First-principles data

compound  space group  system  theory  electron work function [eV]
Hf4C2SiGe  P-6m2  (11-20) surface, 8.1-Å-thick slab  PBEsol  3.42